DFT results

tetragonal V2MoAu (space group P4/mmm)
functional: HSE
calculated band gap: 0.00 eV

triclinic Ta5W (space group P-1)
functional: HSE
calculated band gap: 0.00 eV

tetragonal Ba2AuSb (space group P4/mmm), using the Sr2AuSb cell parameters
functional: LDA
calculated band gap: 0.00 eV

Mg2Zn2S3Se (space group P3m1), +2% uniaxial strain along [11-20], other dimensions held
functional: SOGGA
calculated band gap: 1.68 eV